{"compound": "NiAgS4", "space_group": "P2/c", "system": "neutral vacancy on the S sublattice (site 2 of 2), 24-atom supercell", "method": "HSE06", "D(E) averaged from about 0.4 eV below to about 0.4 eV above EF [states/eV per atom]": 0.304}
{"compound": "Ca2Rh3As", "space_group": "R-3m", "system": "neutral B at an interstitial site, 24-atom supercell", "method": "optB88-vdW", "D(E) averaged from about 0.4 eV below to about 0.4 eV above EF [states/eV per atom]": 0.502}
{"compound": "AlSbSe4", "space_group": "C2/m", "method": "HSEsol", "D(E) averaged from about 0.4 eV below to about 0.4 eV above EF [states/eV per atom]": 0.317}
{"compound": "TiF", "system": "substitutional Br impurity at the F site in a sheet, site fraction 1/18", "method": "HISS", "D(E) averaged from about 0.4 eV below to about 0.4 eV above EF [states/eV per atom]": 0.236}